* rock-salt PbSe [Fm-3m], Au substituting for Pb, 1 in 16: AM05 (remark: doubtful) net spin magnetic moment per cell 0.415 μ_B, largest local magnetic moment (spin contribution) 0.062 μ_B
* monoclinic MoWSe₂Te₂ [Cm], nanosheet, 1-layer slab: rev-vdW-DF2 formation enthalpy -0.30 eV per atom
* zinc-blende SiGe, Vac(Si)× defect, 54-atom cell, Si-rich growth conditions: AM05 (remark: doubtful: it includes the strain energy of another functional's geometry) defect formation enthalpy ΔHf 2.11 eV
* zinc-blende GaN [F-43m], C substituting for N, 1 in 16: SevenNet-0+D3(BJ) (machine-learned potential) ΔE_sub 3.03 eV
* Ga₂In₆Se₅S₃, nanosheet: HSE03 E_vac − E_VBM 6.43 eV
* monoclinic chromium dibromide (CrBr₂) [C2/m], nanosheet, 4L: r2SCAN+rVV10 (remark: not the ground state) cleavage energy 0.22 J m⁻²
* scheelite-type lutetium orthovanadate, (001) face, 11.0 Å slab: DFT (PBE) E_vac − E_VBM 7.35 eV
* baddeleyite-type hafnium dioxide, (001) face, 10.3 Å slab: TPSS E_vac − E_VBM 7.07 eV
* B2 CoTi [Pm3̄m], (110) face, 6.3 Å slab: r2SCAN meta-GGA (remark: doubtful) electron work function 4.21 eV
* orthorhombic VTa [Cmmm], (100) face, 6.4 Å slab: DFT (PBE) computed band-gap energy 0.00 eV
* trigonal Zn₂BeS₂Se [P3m1], (112̄0) face, 7.5 Å slab: PW91 computed band-gap energy 2.64 eV
* rutile-type nickel difluoride, (001) face, 4.6 Å slab: WC (remark: doubtful) surface energy γ 1.02 J m⁻²
* CoPtNi [I4mm]: DFT (PBEsol) (remark: without LO-TO splitting) highest optical phonon frequency at Γ 269 cm^-1
* monoclinic hafnium titanate (HfTiO₄) [P2/c], (001) face, 5.1 Å slab: r2SCAN+D3(BJ)-ATM (remark: doubtful: it includes the strain energy of another functional's geometry) surface energy γ 1.47 J m⁻²
* SiC [P63/mmc], (10-10) surface, 4.9 Å film: DFT (PBEsol) (remark: doubtful: the gap is so narrow that the bands may be crossed or inverted) computed band-gap energy 0.08 eV; vs experiment: bulk SiC (3C): band gap 2.3 eV (indirect; same value listed for 0 K and room temperature)
* trigonal MoNbN₂ [P3m1], Ta(Nb) defect (site 2 of 2), substituted fraction x = 1/8: DFT-LDA DOS within ~0.4 eV of EF 0.328 states/eV per atom